triclinic In₃Al₂GaP₅As (space group P1, no. 1) was studied in SCAN (remark: doubtful: it includes the strain energy of another functional's geometry), where its enthalpy of mixing ΔH_mix from the Cm end members In₃Ga₃P₅As and In₃Al₃P₅As equals 1.240 meV atom⁻¹.